When a sulfur substitutional on tellurium in CrPd$_5$Te in P4/mmm (1 in 4) is calculated with DFT-r2SCAN (remark: not the ground state), the unit cell dimension a is 3.982 Å, the cell parameter along the c axis is 7.274 Å, the average nearest-neighbor distance at the 8-coordinate dopant site is 2.552 Å and the per-atom volume change ΔV/V$_0$ is -2.152 %.
When a molybdenum substitutional on hafnium in MgHfBi in I4/mmm (1 in 10) is calculated with DFT-r2SCAN, the unit cell dimension a is 4.366 Å, the cell parameter along the c axis is 15.00 Å, the average nearest-neighbor distance at the 12-coordinate dopant site is 3.071 Å and the per-atom volume change ΔV/V$_0$ is -1.387 %.